At the r2SCAN+rVV10//rev-vdW-DF2 level, adsorbed Rh(CH<sub>2</sub>CHCH<sub>2</sub>)(CO) on Al/Rh-terminated RhAl(110) (remark: the same calculation in rev-vdW-DF2 missed its lab check) shows a formation energy (against Rh(s), CH4(g), H2O(g) and H2(g)) of 3.82 eV. According to transition-state theory on ωB97M-V//PBE0-D3(BJ), the gas-phase reaction SiEt(OMe)3 → SiH(OMe)3 + C2H4 (remark: not checked against measurements) has a log10 of the high-pressure rate constant in s⁻¹ (200 °C) of -26.4, a log10 of the high-pressure rate constant in s⁻¹ (300 °C) of -19.6 and a log10 of the high-pressure rate constant in s⁻¹ (400 °C) of -14.8. At the ωB97X-D3(BJ) level, gaseous CF3OCF3 (name: bis(trifluoromethyl) ether) shows a zero-point energy of 0.937 eV. At the PBEsol on r2SCAN+rVV10 geometries level, rutile-phase TiO<sub>2</sub> containing 2 Al in place of Ti and 1 vacant O site per 16 formula units (lowest arrangement found, (110) film at +1% biaxial strain, space group Cm, the ideal rutile cell's axes a ≤ b) (remark: not checked against measurements; the rutile cell can't hold a distortion that may lower it; for one orientation of the dopants) shows a mean Born effective charge of Al along a of 3.94 e, a mean Born effective charge of Al along b of 3.94 e, a mean Born effective charge of Al along c of 3.50 e, a mean Born effective charge of Ti along a of 5.47 e, a mean Born effective charge of Ti along b of 5.47 e and a mean Born effective charge of Ti along c of 6.96 e. At the CCSD(T)//ωB97X-D3(BJ) level, the reaction Pb(OH)<sub>3</sub>(g) → Pb(OH)<sub>2</sub>(g) + OH(g) (remark: not checked against measurements) shows a bond dissociation energy at 0 K of 0.84 eV. According to rev-vdW-DF2, AlMe3 adsorbed on bare θ-TaN(0001), ending in Ta (coverage 1.12 per nm², reacted: split into AlC3H8 (on Ta) and H (on Ta), 1 C-H bond opened) (remark: the same calculation in r2SCAN+rVV10 missed its lab check; counts from the monomer, though the vapour can be largely dimers; the surface is metastable, as it has a lower form; other products may be lower) has a reactive adsorption energy from the gas (negative if exothermic) of -4.03 eV. According to BEEF-vdW on rescaled rev-vdW-DF2 geometries, the Ta_Ni substitutional defect 3.8 Å beneath the Ni-terminated (100) surface of δ-Ni<sub>2</sub>Si (axes b < a < c) (remark: the same calculation in rev-vdW-DF2 missed its lab check on pure metals; the clean slab may be magnetic; a whole plane shifted sideways, so it may depend on the slab's size) has a substitution energy (Ta taken from solid Ta, Ni returned to ferromagnetic solid Ni) of 1.36 eV. According to DD-RSH-CAM, carbon-site cobalt (Co<sub>C</sub>) in 4H-carborundum (on the 2a site with 4 Si neighbours at a mean 1.89 Å) has a distance from the Co atom to its nearest neighbour, C (charge +3) of 2.05 Å, a displacement of the Co atom from the lattice site (charge +3) of 1.43 Å, a distance from the Co atom to its nearest neighbour, Si (charge +2) of 2.15 Å, a displacement of the Co atom from the lattice site (charge +2) of 1.21 Å, a distance from the Co atom to its nearest neighbour, Si (charge +1) of 2.09 Å and a displacement of the Co atom from the lattice site (charge +1) of 1.15 Å.